Computed values

fluorinated anatase TiO2 (101) slab with 10.3 F atoms per square nanometre, ligand transfer F* + AlCl(CH3)2 → CH3* + AlFCl(CH3), which hands CH3 to a top Ti atom (originally bonded to 4 O and 2 F), cell area 1.16 nm²; rev-vdW-DF2//r²SCAN+rVV10 (remark: r2SCAN+rVV10 missed its lab check on barriers; a higher saddle may lie on the way; its electronic state is in doubt; the path was followed in a higher electronic state); forward activation barrier starting from the adsorbed reactant 0.70 eV
amorphous phase of In-Ga-Zn-O with 4:2:3 cation stoichiometry, O atom (bonded to 2 In and 2 Ga; 2.76 Å from the defect) at an O vacancy with one H 2.8 Å away (charge -1; as H on metal; the missing O was bonded to 3 In; the metals nearest to the vacant site are In at 1.9 Å, In at 2.0 Å, In at 2.5 Å, In at 3.1 Å and In at 3.2 Å); DFT-r2SCAN (remark: such values missed their lab check; a learned potential made the glass; metals trap two of the electrons, and in HSE06 such forms are almost never as stable as charge +1); electric quadrupole coupling constant C_Q of the O-17 nucleus -2.26 MHz; EFG asymmetry parameter η 0.61
quartz (silicon(IV) oxide) (P3_221), Ir atom occupying a Si lattice site, net charge -1, spin quantum number 1, approx. C2 local symmetry; DD-PBE0 on HSE06 geometries; total iridium spin population 1.50 electrons; total oxygen spin population 0.50 electrons; total silicon spin population 0.00 electrons
cyclo[C(CH)CCCHCH(O)] surface species on iridium (100); rev-vdW-DF2; net QTAIM charge on the adsorbate -1.12 e; ΔWF on adsorption, 1.19 nm² per adsorbate -0.59 eV; highest harmonic vibrational frequency of the adsorbate 3079 1/cm
Si in place of C close to the boundary between the SiO2 film and the 4H-SiC(1-100) substrate, interface 1, 0.7 Å deep in SiC (4H polytype), site with Si coordination number 4; HISS (remark: one site in one model; includes a wider rearrangement of the stack; the same calculation in HSE06 missed its lab check); E(+2/+1) − EV in terms of the 4H-SiC valence band edge 0.93 eV
gaseous Mo(NMe2), name: (dimethylamido)molybdenum; binary-encounter-Bethe (BEB) theory on G0W0 levels//ωB97X-D3(BJ) (remark: not checked against measurements); maximum total ionisation cross section by electron impact 16.5 Å²; electron energy at which the ionization cross section peaks 66 eV
3C-carborundum (F-43m), Si self-interstitial, 3C polytype, charge +2, spin 1, about C3v symmetry, nucleus: C with 4 Si at 1.87 to 1.91 Å, 4.73 Å from the atom with the most spin, mean of 3 alike; PBEsol on HSE06 geometries (remark: the ground state is unsure; the cell is far too small for this state); isotropic HFCC for ¹³C 9.93 MHz; ¹³C anisotropic hyperfine parameter b (A∥ = a + 2b) 0.02 MHz; integrated spin magnetization in the atom's Voronoi volume 0.006 electrons
SnF4(001), reaction Sn* + NMe3(g) → Sn(NMe3)* at a top Sn atom (originally bonded to 6 F), 1.65 nm² cell; r²SCAN+rVV10 (remark: not checked against measurements); ΔE_rxn for the ligand-uptake step -1.93 eV
w-aluminium nitride, Sc–B defect pair (Sc_Al–B_Al), charge +1, spin 1/2, about Cs symmetry, nucleus: N with 4 Al at 1.87 to 1.90 Å, 2.91 Å from the atom with the most spin, mean of 2 alike; DFT-HSE06; ¹⁴N Fermi contact hyperfine constant 3.48 MHz; ¹⁴N dipolar HFCC A_dip (A∥ = A_iso + 2A_dip) 2.42 MHz; ¹⁴N NQCC 0.13 MHz; EFG asymmetry parameter η 0.70; integrated spin magnetization in the atom's Voronoi volume 0.041 electrons; Ns↑ − Ns↓ in the atom's PAW sphere 0.002 electrons
amorphous Ga-Zn oxide (Ga:Zn = 1:2), Zn atom (neighbours O at 1.85, 1.85 and 1.91 Å; nearest metal Zn at 2.96 Å; 2.18 Å from the defect) at an O vacancy (charge +2; the missing O was bonded to 1 Ga and 2 Zn; nearest metals Zn at 1.8 Å, Ga at 1.9 Å, Zn at 2.2 Å, Ga at 3.1 Å and Zn at 3.4 Å); HSE06 on r²SCAN geometries (remark: such values missed their lab check; a learned potential made the glass; includes a lasting rearrangement of the glass); ⁶⁷Zn C_Q 59.1 MHz; EFG asymmetry parameter η 0.35
palladium (Fm-3m), migration of the I interstitial, highest saddle point for 3D diffusion, I coordinated by 8 Pd, host Pd displaced from lattice sites; DFT-r2SCAN (remark: run without spin, though r2SCAN would give the crystal moments); shortest I-Pd interatomic distance 2.33 angstrom; distance from I to the nearest ideal Pd lattice site (vacant) 0.88 angstrom
Ni(EtCp)2 adsorbed on Ni/Si-terminated NiSi(010) (axes b < a < c); detailed balance with unit sticking on optB88-vdW//rev-vdW-DF2 (remark: the same calculation in rev-vdW-DF2 missed its lab check on binding energies); log₁₀ of the desorption rate coefficient in s⁻¹ at 200 °C -4.7; log₁₀ of the desorption rate coefficient in s⁻¹ at 300 °C -0.3; log₁₀ of the desorption rate coefficient in s⁻¹ at 400 °C 2.8
Ruddlesden-Popper Ba5Sn4O13, stress-free, space group I4/mmm; r²SCAN+rVV10 (remark: not checked against measurements); average Ba bond length 2.883 angstrom; minimum bond length around Ba 2.638 angstrom; Ba effective coordination number 10.7; greatest distance of any Ba atom from its ideal site 0.04 angstrom; average Sn bond length 2.064 angstrom; minimum bond length around Sn 2.059 angstrom
amorphous phase of In-Ga-Zn-O with 1:3:2 cation stoichiometry, In atom (with a share of the trapped electrons; neighbours O at 2.07, 2.19 and 2.20 Å; nearest metal Ga at 2.54 Å; 2.72 Å from the defect) at interstitial H (charge -1; as a hydroxyl; nearest metals Ga at 2.4 Å, Ga at 2.7 Å, Ga at 2.7 Å, In at 2.7 Å and In at 2.8 Å); DFT-r2SCAN (remark: such values missed their lab check, which had only other elements; a learned potential made the glass; metals trap two of the electrons, and in HSE06 such forms are almost never as stable as charge +1); ¹¹⁵In quadrupolar coupling constant C_Q -454 MHz; EFG asymmetry parameter η 0.06
reaction Ru(tmm)(CO)3* → Ru(CO)3* + tmm* on Ru(10-15) precovered with 2.4 tmm per nm², 1.69 nm² cell, tmm: trimethylenemethane; harmonic transition-state theory on RPBE//rev-vdW-DF2 (remark: a ligand is bound by another atom than usual; the barrier may be far too high, as the path may not begin at the reactant's lowest pose; may be too fast, as any rise to the separated fragments isn't counted; the reactant is unbound in this method, so this means little); base-10 logarithm of the forward reaction rate constant in s⁻¹ at 200 °C 8.6; base-10 logarithm of the forward reaction rate constant in s⁻¹ at 300 °C 9.6; base-10 logarithm of the forward reaction rate constant in s⁻¹ at 400 °C 10.4
isolated W adatom on Cu(100) covered with 0.25 ML of O; RPBE (remark: the same calculation in r2SCAN+rVV10 missed its lab check on metal adatoms; the adatom is metastable, as it's lower once it enters or rearranges the surface; the added element's arrangement is assumed); adatom adsorption energy, E_ads = E(slab+atom) − E(slab) − E(atom) -2.353 eV